Pd3CuSe6 (space group R3, rhombohedral), Ni_Pd (site 1 of 3), 1 out of 12 | BEEF-vdW | ΔE_sub: 0.0 eV
YPt4Ga2Al (space group R-3m), Si substituting for Al, 1 in 4 | DFT (r2SCAN) | ΔE_sub: 0.9 eV
Ca5Al4 (space group C2/m, monoclinic), Cd_Al (next to 1 Al), 1 out of 16 | DFT (r2SCAN) | ΔE_sub: -0.1 eV
CoPt3Ni2Al6 (space group C2/m, monoclinic), Ga_Al (next to 2 Co, 2 Ni and 4 Pt), 1 out of 12 | DFT (r2SCAN) (remark: not the ground state) | ΔE_sub: 0.9 eV
Sc4InN3 (space group P63/mmc, hexagonal), Ta_Sc (3-fold site), 1 out of 24 | r2SCAN+rVV10 (remark: doubtful) | ΔE_sub: 1.5 eV
SrMg2In9 (space group P4/mmm, tetragonal), Li_Mg, 1 out of 8 | optPBE-vdW (remark: doubtful: it includes the strain energy of another functional's geometry) | ΔE_sub: -0.4 eV
brownmillerite C2A, Nb_Ca, 1 out of 8 | PET-OMat-S (machine-learned potential) | ΔE_sub: 5.2 eV
Ga8Te5S3 (space group P3m1, trigonal), N_S (site 2 of 3), 1 out of 9 | rVV10 | ΔE_sub: 2.8 eV
Zr2NbSi2 (space group P4/mbm), W substituting for Nb, 1 in 6 | hybrid DFT (HSE06) (remark: doubtful: it includes the strain energy of another functional's geometry) | ΔE_sub: 0.7 eV
CsCdInP2 (space group C2/m, monoclinic), Si_P (3-fold site), 1 out of 12 | r2SCAN+D4+SOC | ΔE_sub: 2.1 eV
MgTe2 (magnesium ditelluride) (space group Pnnm, orthorhombic), Sb_Te, 1 out of 32 | AM05 (remark: doubtful: it includes the strain energy of another functional's geometry) | ΔE_sub: 1.1 eV
MgZr4InC2 (space group P-6m2, hexagonal), Zn_In, 1 out of 4 | SevenNet-0 (machine-learned potential) | ΔE_sub: 0.6 eV